An O atom (bonded to 2 In, 1 Ga and 1 Zn; 3.22 Å from the defect) at interstitial H (charge +1; as a hydroxyl; nearest metals In at 2.6 Å, In at 2.7 Å, Ga at 3.0 Å, Ga at 3.0 Å and Zn at 3.4 Å) in am-InGaZnO₄ was studied in r2SCAN (remark: not checked against measurements; a learned potential made the glass; without the cell's charged background, about 0.2 eV higher per unit of positive charge; with the core hole its sign may differ), where its initial-state O 1s core-level binding energy shift relative to the O average in the defect-free film equals 0.00 eV and its O 1s binding energy shift without final-state effects, relative to the same atom in the absence of the defect equals -0.24 eV.

Within PBE0-D3(BJ)//ωB97X-D3(BJ), the gas-phase DEA pathway from GaH₂(NiPr₂) to the fragment anion NiPr₂⁻ and its neutral counterpart GaH₂ (remark: not checked against measurements) is found to have a thermodynamic threshold energy at 0 K of 2.60 eV.

wurtzite-type AlN with lanthanum on 8.33% of the cation sites, filling adjoining basal planes sequentially (stress-free, Al44La4N48 cell) was studied in PBEsol (remark: the same calculation in r2SCAN+rVV10 missed its lab check), where its squared thickness-mode coupling factor k_t² equals 8.4 %.

W(OH)F₄* → WOF₄* + H* on the Si-terminated tetragonal WSi₂(112) surface was studied in RPBE//rev-vdW-DF2 (remark: this method puts whole depositions too far uphill), where its reaction energy at infinite separation of the adsorbed species equals -0.45 eV.

Within r²SCAN+rVV10, a rearranged form of amorphous Si3N4 with F and NH, after replacing 5.2 N per nm² by 3 F each (1.16 nm² cell) (remark: a rebuilt layer, which a real surface needn't reach; one patch of a glass that a learned potential made) is found to have a ΔE_vac vs. the unmodified surface (referenced to the potential deep in the slab) of 1.34 eV.

planar-constrained hexagonal h-AlN with 8.33% of the cations replaced by B (clamped to the wurtzite phase's (0001) plane at +1% biaxial strain, one quasi-random Al44B4N48 cell) was studied in r²SCAN+rVV10, where its CN_eff(Al) equals 3.6, its average bond length of Al equals 1.842 Å, its CN_eff(B) equals 3.0, its average bond length of B equals 1.502 Å, its CN_eff(N) equals 3.1 and its average bond length of N equals 1.768 Å.

aq. HO₂⁻ oxidation of SiF₃-SiH₃ (Si-Si bond, Si cluster model) (3 further explicit waters, etchant at 1 mol/L, an alternative to the lowest path found, multistep oxidation) was studied in r²SCAN-D4/SMD//B3LYP-D4 (remark: this method missed its lab check), where its overall free-energy barrier ΔG‡ (25 °C, largest climb from the reactants or any earlier minimum) equals 48.1 kJ/mol.

cadmium-doped InP (F-43m) with a dopant concentration of 6.1×10²⁰ atoms/cm³ (3.12% of the indium replaced) (periodic array of neutral dopants, at the undoped r2SCAN+rVV10 lattice, no spin-orbit coupling) was studied in r2SCAN (remark: the same calculation in HSE06 missed its lab check), where its increase in the optical gap ΔEg,opt (undoped host, rigid bands, equal hole density) equals 0.324 eV, its optical m* (undoped host, RBA, same hole density p) equals 0.512 m₀ and its unscreened plasma energy of the undoped host in the rigid-band approximation at the same hole concentration equals 1.28 eV.

Within r²SCAN+rVV10//rev-vdW-DF2, the elementary step CH₃CH₂OH* → CH₃CHOH* + H* on Br-covered Mo(110) with 5.3 preadsorbed Br atoms per nm² (1.12 nm² cell) (remark: the same calculation in rev-vdW-DF2 missed its lab check on clean surfaces' barriers; the barrier may be too high, as the path starts above the reactants' lowest state; the layer rearranges into a higher form than its reference, and a lower one may exist) is found to have a difference in gas-referenced transition-state energy between the covered and clean surfaces (covered − clean) of 0.46 eV.

FE-phase ZrO₂ (Pca21) with [La] = 6.25% of cation sites, compensating [V_O] = 1.56% of O sites and the dopants filling consecutive cation c-planes one by one (stress-free, Zr30La2O63 cell, uniform polarization reversal with oxygen crossing the cation planes, through Pbcm) was studied in PBEsol (remark: the same calculation in r2SCAN+rVV10 missed its lab check; real films switch at far lower fields), where its ideal coercive field from the steepest point of the switching energy profile, forward equals 13.4 MV/cm and its intrinsic coercive field from the maximum slope of the switching path, backward equals 14.1 MV/cm.

BH₃ on an isolated monolayer of MoS₂ (coverage 0.72 per nm², intact) was studied in RPBE-D3//r²SCAN+rVV10 (remark: not checked against measurements; counts from the monomer, though the vapour can be largely dimers), where its energy of adsorption, negative when adsorption is favorable equals -0.82 eV.

HF-mediated Si–O bond scission in the SiO₂ model cluster Si(OSiH₃)₃-OSiH₃ in water (3 further explicit waters, etchant at 1 mol/L, associative path) was studied in ωB97M-V/C-PCM//B3LYP-D4 (remark: this method missed its lab check), where its Gibbs free energy of the reactant complex relative to the separated reactants at 25 °C equals 38.6 kJ/mol, its G_rel of the Si–F bond-forming, H-transfer transition state TS1 (25 °C, zero at separated reactants) equals 77.7 kJ/mol, its free energy of intermediate 1 (adduct) at 25 °C with respect to the separated reactants equals 75.3 kJ/mol, its second-intermediate free energy referenced to the free reactants (adduct, 25 °C) equals 54.9 kJ/mol and its relative Gibbs energy of the post-reaction complex (25 °C, separated reactants as zero) equals 36.8 kJ/mol.

Within r²SCAN-D4//ωB97X-D3(BJ), the electron-attachment-induced fragmentation of vapor-phase TeH(NCO) into Te(NCO)⁻ and neutral H (remark: not checked against measurements) is found to have a thermodynamic threshold energy at 0 K of 0.19 eV.

tricarbonyl(1,3-cyclohexadiene)ruthenium adsorbed on diamond(100)-(2×1), with one H on each dimer atom (coverage 0.99 per nm², intact) was studied in r²SCAN+rVV10 (remark: not checked against measurements), where its energy of adsorption, negative when adsorption is favorable equals -0.55 eV.

An F atom (bonded to Si of the surface; 0.6 Å below the adsorbate-free surface's top heavy atom) of reacted F2 (split into 2 × F (on Si)) on amorphous SiO₂ after drying, with 1.4 free OH/nm² and exposed, strained Si centers (coverage 0.69 per nm²) was studied in r²SCAN+rVV10 (remark: one small patch, and a learned potential made the glass; the surface is metastable, as it has a lower form; other products may be lower), where its r(F_ads–Si_surf) equals 1.57 Å.

Within RPBE//rev-vdW-DF2, the elementary step CH₃NC(CH₃)(O)NCH₃* + * → CH₃NC(CH₃)(O)NCH₂* + H* on Co(0001) (remark: not checked against measurements) is found to have a reaction energy at infinite separation of the adsorbed species of 0.02 eV.